Computed values

formula, case, method, attack angle relative to the bond to the leaving group [°]
"first transition state in the aqueous cleavage of the In-O bond of In(OH)2(H2O)-OZn(OH)(H2O)2 (a cluster model of an oxide of In, Ga, Zn or Sn, such as IGZO or ITO) by HF", "3 further explicit waters, etchant at 1 mol/L, a path on which the metal first binds the new group; at this point: In-F forms", B3LYP-D4/C-PCM, 93